We ran DFT (r2SCAN) on tetragonal Cu1 P2 Si1 [P$\bar{4}$m2] and found that its DOS within ~0.2 eV of E$_F$ is 0.335 states/eV per atom, its Fermi velocity averaged over the Fermi surface is 4.976 10⁵ m/s, its free-carrier plasma energy averaged over all directions is 3.793 eV, its free-carrier plasma energy in the ab plane is 4.254 eV, its Drude plasma energy ħω_p along the c axis is 2.640 eV and its ρ$_{0λ}$ averaged over transport directions is 19.27 10⁻¹⁶ Ω m².